* short-circuited Ru(0001)/HfO₂(111)/Ru(0001) capacitor with a polar Pca2_1 film, 6 cation planes thick, hcp Ru strained to fit the film, abrupt single-domain model, polarization counted from cubic fluorite, with 1 O added for each outermost cation at its top interface, polarized away from the top interface: PBEsol with a finer k-mesh on r2SCAN+rVV10 geometries (remark: not checked against measurements; includes any change in the interface's reconstruction) energy change from the stoichiometric interface (relative to O2 at 0 K, uncorrected) -2.25 eV per O added